Within HSE06 on r2SCAN+rVV10 geometries, Pca2₁ HfO₂ with 6.25% Er on cation sites, compensated by vacancies on 1.56% of O sites ((001) layer, 0% biaxial strain, one quasi-random Hf₃₀Er₂O₆₃ structure, lowest polarization-inversion path found with no constraint on the path, 32 formula units) (remark: not checked against measurements; the path passes a structure below both polar states) is found to have a transition-state energy for polarization switching, relative to the initial polar state of 34.9 meV per formula unit. Within r2SCAN+rVV10, wurtzite GaN alloyed with Sr and Ge at 12.5% and 12.5% of the cation sites, respectively (stress-free, one Ga₃₆Sr₆Ge₆N₄₈ SQS, homogeneous ferroelectric reversal along the path through the layered-hexagonal nonpolar reference) (remark: not checked against measurements) is found to have a transition-state energy for polarization switching, relative to the initial polar state of 432.9 meV per formula unit, a reaction energy of polarization switching, E_final − E_initial, without dopant rearrangement of -6.6 meV per formula unit and a ½ΔP on switching, c-axis component of 126.2 μC/cm². Within r2SCAN, wurtzite Zn0.67Mg0.33O with Sc on 8.33% of the cation sites and compensating vacancies on 4.17% of the cation sites (stress-free, one quasi-random Zn26Mg16Sc4O48 cell, uniform polarization reversal through the layered hexagonal structure) (remark: not checked against measurements) is found to have a transition-state energy for polarization switching, relative to the initial polar state of 20.7 meV per formula unit and a reaction energy of polarization switching, E_final − E_initial, without dopant rearrangement of 14.6 meV per formula unit. Within PBEsol, polar orthorhombic (Pca21) Hf0.5Zr0.5O2 ((011) film at 0% biaxial strain, one quasi-random Hf16Zr16O64 cell, uniform polarization reversal through the tetragonal structure) (remark: not checked against measurements) is found to have a transition-state energy for polarization switching, relative to the initial polar state of 61.1 meV per formula unit and a ½ΔP on switching, c-axis component of 54.5 μC/cm². Within LDA, wurtzite Al₀.₆₇Sc₀.₃₃N alloyed with Zn and Si at 4.17% and 4.17% of the cation sites, respectively (stress-free, one Al₂₈Sc₁₆Si₂Zn₂N₄₈ SQS, homogeneous ferroelectric reversal along the path through the layered-hexagonal nonpolar reference) (remark: not checked against measurements) is found to have a transition-state energy for polarization switching, relative to the initial polar state of 52.6 meV per formula unit, a reaction energy of polarization switching, E_final − E_initial, without dopant rearrangement of 3.6 meV per formula unit and a ½ΔP on switching, c-axis component of 111.4 μC/cm². Within r2SCAN, Pca2₁ Hf₀.₅Zr₀.₅O₂ with 3.12% Sr on cation sites, compensated by vacancies on 1.56% of O sites (film orientation (001), biaxial strain -1%, one Zr₁₆Hf₁₅SrO₆₃ SQS, switching path: uniform, via Pbcm, oxygen through the cation planes) (remark: not checked against measurements) is found to have a transition-state energy for polarization switching, relative to the initial polar state of 153.8 meV per formula unit, a reaction energy of polarization switching, E_final − E_initial, without dopant rearrangement of 0.8 meV per formula unit and a ½ΔP on switching, c-axis component of 65.4 μC/cm². Within HSE06 on r2SCAN+rVV10 geometries, O-deficient orthorhombic Pca2_1 Hf₀.₅Zr₀.₅O₂ with uncompensated vacancies on 1.56% of the O sites ((111) layer under equibiaxial strain of +2%, one Hf₁₆Zr₁₆O₆₃ special quasi-random cell, domain-wall-free switching with interchange of spacer and polar sublayers) (remark: not checked against measurements; may be too low, as this method's own top may lie elsewhere; another path to the same state is lower) is found to have a transition-state energy for polarization switching, relative to the initial polar state of 43.6 meV per formula unit. Within r2SCAN, Pca2₁ ZrO₂ with La on 12.5% and Mo on 6.25% of the cation sites (fully relaxed, one Zr₂₆La₄Mo₂O₆₄ SQS, lowest unconstrained polarization switching pathway found for 32 f.u.) (remark: not checked against measurements; the path passes a structure below both polar states; its saddle is one of uniform reversal) is found to have a transition-state energy for polarization switching, relative to the initial polar state of 0.1 meV per formula unit. wurtzite GaN with Cr on 25% of the cation sites (stress-free, one quasi-random Ga36Cr12N48 cell, lowest unconstrained path found for polarization reversal in 48 formula units) was studied in HSE06 on r2SCAN+rVV10 geometries (remark: not checked against measurements; a structure has almost no gap, so the k-mesh may be too coarse; an electronic state is unsure), where its transition-state energy for polarization switching, relative to the initial polar state equals 95.9 meV per formula unit. Within LDA, Pca2₁ ZrO₂ with Al on 6.25% and Ta on 6.25% of the cation sites (Zr₂₈Al₂Ta₂O₆₄ SQS (one configuration), (001) film strained biaxially by -2%, collective polarization reversal, o-t-o path) (remark: not checked against measurements) is found to have a transition-state energy for polarization switching, relative to the initial polar state of 35.2 meV per formula unit, a reaction energy of polarization switching, E_final − E_initial, without dopant rearrangement of 2.3 meV per formula unit and a ½ΔP on switching, c-axis component of 58.2 μC/cm². Pca2₁ HfO₂ with 6.25% Sc on cation sites, compensated by vacancies on 1.56% of O sites ((111) layer, +2% biaxial strain, one quasi-random Hf₃₀Sc₂O₆₃ structure, lowest polarization-inversion path found with no constraint on the path, 32 formula units) was studied in LDA (remark: not checked against measurements; the path passes a structure below both polar states), where its transition-state energy for polarization switching, relative to the initial polar state equals 22.3 meV per formula unit. Within LDA, wurtzite GaN alloyed with Sb at 16.7% of the cation sites (fully relaxed, one Ga₄₀Sb₈N₄₈ SQS, lowest unconstrained polarization switching pathway found for 48 f.u.) (remark: not checked against measurements; may not be the barrier out of the starting state; the saddle is unconfirmed) is found to have a transition-state energy for polarization switching, relative to the initial polar state of 65.2 meV per formula unit. wurtzite GaN alloyed with Ca and Si at 16.7% and 16.7% of the cation sites, respectively ((0001) layer, +2% biaxial strain, one quasi-random Ga₃₂Ca₈Si₈N₄₈ structure, lowest polarization-inversion path found with no constraint on the path, 48 formula units) was studied in LDA (remark: not checked against measurements), where its transition-state energy for polarization switching, relative to the initial polar state equals 76.4 meV per formula unit. Pca2₁ Hf₀.₅Zr₀.₅O₂ with 6.25% Er on cation sites, compensated by vacancies on 1.56% of O sites ((001) layer under equibiaxial strain of +2%, one Hf₁₅Zr₁₅Er₂O₆₃ special quasi-random cell, domain-wall-free switching with interchange of spacer and polar sublayers) was studied in r2SCAN+rVV10 (remark: not checked against measurements; the path passes a structure below both polar states; probably an upper bound), where its transition-state energy for polarization switching, relative to the initial polar state equals 20.2 meV per formula unit. wurtzite AlN alloyed with Zn and Hf at 8.33% and 8.33% of the cation sites, respectively ((0001) layer, -2% biaxial strain, one quasi-random Al₄₀Zn₄Hf₄N₄₈ structure, lowest polarization-inversion path found with no constraint on the path, 48 formula units) was studied in LDA (remark: not checked against measurements), where its transition-state energy for polarization switching, relative to the initial polar state equals 97.3 meV per formula unit. Hf₀.₅Zr₀.₅O₂ (Pca2₁) doped with Ti at 12.5% of the cation sublattice (film orientation (111), biaxial strain -2%, one Hf₁₄Zr₁₄Ti₄O₆₄ SQS, switching path: uniform, via Pbcm, oxygen through the cation planes) was studied in r2SCAN (remark: not checked against measurements), where its transition-state energy for polarization switching, relative to the initial polar state equals 114.3 meV per formula unit, its reaction energy of polarization switching, E_final − E_initial, without dopant rearrangement equals -2.7 meV per formula unit and its ½ΔP on switching, c-axis component equals 68.5 μC/cm². Within r2SCAN, wurtzite GaN with Sr on 4.17% of the cation sites and Si on 4.17% of the cation sites (stress-free, one quasi-random Ga44Sr2Si2N48 cell, lowest unconstrained path found for polarization reversal in 48 formula units) (remark: not checked against measurements) is found to have a transition-state energy for polarization switching, relative to the initial polar state of 105.0 meV per formula unit. Within LDA, wurtzite GaN alloyed with Be and Zr at 25% and 25% of the cation sites, respectively (fully relaxed, one Ga₂₄Be₁₂Zr₁₂N₄₈ SQS, lowest unconstrained polarization switching pathway found for 48 f.u.) (remark: not checked against measurements) is found to have a transition-state energy for polarization switching, relative to the initial polar state of 64.8 meV per formula unit. wurtzite AlN alloyed with Sr and Zr at 25% and 25% of the cation sites, respectively (fully relaxed, one Al₂₄Sr₁₂Zr₁₂N₄₈ SQS, lowest unconstrained polarization switching pathway found for 48 f.u.) was studied in LDA (remark: not checked against measurements; the path passes a structure below both polar states), where its transition-state energy for polarization switching, relative to the initial polar state equals 15.1 meV per formula unit. Within r2SCAN+rVV10, wurtzite AlN with Mg on 8.33% of the cation sites and Si on 8.33% of the cation sites ((0001) film at -3% biaxial strain, one quasi-random Al40Mg4Si4N48 cell, uniform polarization reversal through the layered hexagonal structure) (remark: not checked against measurements) is found to have a transition-state energy for polarization switching, relative to the initial polar state of 666.8 meV per formula unit, a reaction energy of polarization switching, E_final − E_initial, without dopant rearrangement of 2.1 meV per formula unit and a ½ΔP on switching, c-axis component of 150.0 μC/cm². wurtzite GaN alloyed with In at 8.33% of the cation sites ((0001) layer, 0% biaxial strain, one quasi-random Ga₄₄In₄N₄₈ structure, lowest polarization-inversion path found with no constraint on the path, 48 formula units) was studied in r2SCAN (remark: not checked against measurements), where its transition-state energy for polarization switching, relative to the initial polar state equals 112.9 meV per formula unit. Within r2SCAN, polar orthorhombic (Pca21) Hf0.5Zr0.5O2 with Mg on 6.25% of the cation sites and compensating vacancies on 3.12% of the O sites ((111) film at -2% biaxial strain, one quasi-random Hf15Zr15Mg2O62 cell, uniform polarization reversal with oxygen crossing the cation planes, through Pbcm) (remark: not checked against measurements) is found to have a transition-state energy for polarization switching, relative to the initial polar state of 152.7 meV per formula unit, a reaction energy of polarization switching, E_final − E_initial, without dopant rearrangement of 10.5 meV per formula unit and a ½ΔP on switching, c-axis component of 70.0 μC/cm². Within LDA, polar orthorhombic (Pca21) HfO2 with Y on 6.25% of the cation sites and Ta on 6.25% of the cation sites ((001) film at 0% biaxial strain, one quasi-random Hf28Y2Ta2O64 cell, uniform polarization reversal through the tetragonal structure) (remark: not checked against measurements) is found to have a transition-state energy for polarization switching, relative to the initial polar state of 67.3 meV per formula unit, a reaction energy of polarization switching, E_final − E_initial, without dopant rearrangement of -3.5 meV per formula unit and a ½ΔP on switching, c-axis component of 56.1 μC/cm². polar orthorhombic (Pca21) HfO2 with Gd on 6.25% of the cation sites and compensating vacancies on 1.56% of the O sites ((111) film at -1% biaxial strain, one quasi-random Hf30Gd2O63 cell, uniform polarization reversal with the polar and spacer layers swapping roles) was studied in LDA (remark: not checked against measurements), where its transition-state energy for polarization switching, relative to the initial polar state equals 59.3 meV per formula unit, its reaction energy of polarization switching, E_final − E_initial, without dopant rearrangement equals 20.5 meV per formula unit and its ½ΔP on switching, c-axis component equals 53.9 μC/cm². Pca2₁ ZrO₂ with Ba on 3.12% and Nb on 6.25% of the cation sites (fully relaxed, one Zr₂₉Nb₂BaO₆₄ SQS, lowest unconstrained polarization switching pathway found for 32 f.u.) was studied in LDA (remark: not checked against measurements), where its transition-state energy for polarization switching, relative to the initial polar state equals 28.3 meV per formula unit. wurtzite AlN with Mg on 16.7% of the cation sites and Hf on 16.7% of the cation sites ((0001) film at -1% biaxial strain, one quasi-random Al32Mg8Hf8N48 cell, uniform polarization reversal through the layered hexagonal structure) was studied in r2SCAN+rVV10 (remark: not checked against measurements), where its transition-state energy for polarization switching, relative to the initial polar state equals 324.4 meV per formula unit, its reaction energy of polarization switching, E_final − E_initial, without dopant rearrangement equals -6.1 meV per formula unit and its ½ΔP on switching, c-axis component equals 122.5 μC/cm². Within HSE06 on r2SCAN+rVV10 geometries, Si-doped wurtzite Al₀.₇₅Sc₀.₂₅N with Si on 6.25% of cation sites and charge-compensating vacancies on 2.08% of cation sites ((0001) layer, -3% biaxial strain, one quasi-random Al₃₂Sc₁₂Si₃N₄₈ structure, lowest polarization-inversion path found with no constraint on the path, 48 formula units) (remark: not checked against measurements) is found to have a transition-state energy for polarization switching, relative to the initial polar state of 60.2 meV per formula unit. Within r2SCAN, Pca2₁ ZrO₂ with Sr on 3.12% and W on 3.12% of the cation sites (zero external stress, one special quasi-random Zr₃₀SrWO₆₄ cell, domain-wall-free switching with interchange of the spacer and polar layers) (remark: not checked against measurements) is found to have a transition-state energy for polarization switching, relative to the initial polar state of 27.2 meV per formula unit, a reaction energy of polarization switching, E_final − E_initial, without dopant rearrangement of 0.8 meV per formula unit and a ½ΔP on switching, c-axis component of 49.4 μC/cm². polar orthorhombic (Pca21) HfO2 with Sr on 6.25% of the cation sites and W on 6.25% of the cation sites (stress-free, one quasi-random Hf28Sr2W2O64 cell, uniform polarization reversal with the polar and spacer layers swapping roles) was studied in HSE06 on r2SCAN+rVV10 geometries (remark: not checked against measurements; may be too low, as this method's own top may lie elsewhere; another path to the same state is lower), where its transition-state energy for polarization switching, relative to the initial polar state equals 16.7 meV per formula unit. Within r2SCAN+rVV10, Pca2₁ HfO₂ with Sc on 3.12% and V on 3.12% of the cation sites (fully relaxed, one Hf₃₀ScVO₆₄ SQS, lowest unconstrained polarization switching pathway found for 32 f.u.) (remark: not checked against measurements) is found to have a transition-state energy for polarization switching, relative to the initial polar state of 52.6 meV per formula unit. Within PBEsol, wurtzite AlN alloyed with Be and Zr at 4.17% and 4.17% of the cation sites, respectively (stress-free, one Al₄₄Be₂Zr₂N₄₈ SQS, homogeneous ferroelectric reversal along the path through the layered-hexagonal nonpolar reference) (remark: not checked against measurements) is found to have a transition-state energy for polarization switching, relative to the initial polar state of 169.8 meV per formula unit, a reaction energy of polarization switching, E_final − E_initial, without dopant rearrangement of -0.6 meV per formula unit and a ½ΔP on switching, c-axis component of 131.0 μC/cm². polar orthorhombic (Pca21) HfO2 with Al on 3.12% of the cation sites and H on 1.56% of the anion sites (stress-free, one quasi-random Hf31AlO63H cell, uniform polarization reversal with the polar and spacer layers swapping roles) was studied in r2SCAN+rVV10 (remark: not checked against measurements; another path to the same state is lower), where its transition-state energy for polarization switching, relative to the initial polar state equals 93.5 meV per formula unit.